DFT results

We ran HSE06 on Fr2PdP (Amm2) and found that its computed VBM–CBM gap is 0.00 eV.